Simulation summary

crystal; case; method; remark; result
a free-standing (101) film of 8 cation layers cut from polar orthorhombic (Pca21) Hf0.5Zr0.5O2; polar axis c, Hf and Zr in alternate planes, at -3% biaxial strain, with 1 × (OH⁻ added on the positive face and H⁺ added on the negative face) per 35 Å² cell; one-shot HSE06 on r2SCAN+rVV10 orbitals and geometries; "not checked against measurements; sensitive to the arrangement of H; the k-mesh can miss a band edge"; "electron affinity from the bulk CBM at the positive polar surface 1.33 eV; χ (bulk CBM, P⁻ surface) 1.33 eV"
slab model of the monoclinic ZrO2 (100) surface (P21/c, free-standing, 6 cation layers); 1 O per face in a 28 Å² surface unit cell, each replaced with 2 F; r2SCAN+rVV10; "not checked against measurements; the k-mesh can miss a band edge"; E_vac − E_CBM(bulk) averaged over both faces 4.81 eV
slab model of the monoclinic HfO2 (-111) surface (P21/c, free-standing, 2 cation layers); H2O coverage of 4 per 44 Å² on each side; r2SCAN+rVV10; "not checked against measurements; some molecules are loosely bound and turn easily; sensitive to the arrangement of H; the k-mesh can miss a band edge"; E_vac − E_CBM(bulk) averaged over both faces 0.81 eV